r²SCAN+rVV10 run on (NO2)8Rh(AsF6)7F6 (space group P-1) finished: shear modulus = 12 GPa, E-modulus = 31 GPa
r2SCAN run on Pd3CuZn4 (space group P4/mmm), neutral Zn vacancy finished: net moment change per monovacancy (ΔM_vac) = 0.00 Bohr magnetons
r2SCAN run on Nb₄CoSi (space group P4/mcc, no. 124), (001) surface plane, ISPIN = 1 finished: γ_surf = 2.68 J/m^2
r2SCAN run on Ti₅Rh₆Ge (space group P2/m, no. 10) finished: shear modulus = 80 GPa, E-modulus = 214 GPa
r2SCAN run on NbRhSi (space group Pnma, no. 62), (001) surface plane finished: work function = 4.03 eV
r2SCAN run on La₃Ni₄Si₄ (space group Immm, no. 71), (015) surface plane, ISPIN = 1 finished: work function = 3.66 eV
RPBE run on defect pyrochlore PbTcO₃, compare: mixture finished: V_RPBE = 14.63 A^3/atom, RPBE enthalpy of formation ΔHf at 0 K = -1.114 eV atom⁻¹, RPBE max. site moment = 1.37 Bohr magnetons
r2SCAN run on Cs₈In₂O₇ (space group P2₁/c, no. 14), (011) surface plane finished: γ_surf = 0.34 J/m^2